Computed values

InSb3Te6 in No. 11
functional: r2SCAN+rVV10
average QTAIM charge of In: 0.80 e
average QTAIM charge of Sb: 0.59 e
average QTAIM charge of Te: -0.43 e

BaLa7Mg5Nb3O24 in No. 1
functional: DFT-r2SCAN
average QTAIM charge of Ba: 1.56 e
average QTAIM charge of La: 2.14 e
average QTAIM charge of Mg: 1.75 e
average QTAIM charge of Nb: 2.83 e
average QTAIM charge of O: -1.41 e

KScO2 in No. 166
functional: DFT-r2SCAN
average QTAIM charge of K: 0.81 e
average QTAIM charge of Sc: 2.06 e
average QTAIM charge of O: -1.43 e

C4H16ClN8NpO6 in No. 15
functional: r2SCAN+rVV10
average QTAIM charge of Np: 2.66 e
average QTAIM charge of C: 2.04 e
average QTAIM charge of O: -1.20 e
average QTAIM charge of N: -1.31 e
average QTAIM charge of H: 0.48 e
average QTAIM charge of Cl: -0.75 e

Tl2BiP2S7 in No. 15
functional: r2SCAN+rVV10
average QTAIM charge of Tl: 0.69 e
average QTAIM charge of Bi: 1.45 e
average QTAIM charge of P: 1.50 e
average QTAIM charge of S: -0.83 e

In2HfF6 in P-3m1
functional: r2SCAN+rVV10
average QTAIM charge of In: 0.87 e
average QTAIM charge of Hf: 2.92 e
average QTAIM charge of F: -0.78 e

ZrTe2At2 in No. 2
functional: r2SCAN+rVV10
average QTAIM charge of Zr: 1.73 e
average QTAIM charge of Te: -0.38 e
average QTAIM charge of At: -0.49 e

PuAl3 in No. 221
functional: DFT-r2SCAN
average QTAIM charge of Pu: 0.50 e
average QTAIM charge of Al: -0.17 e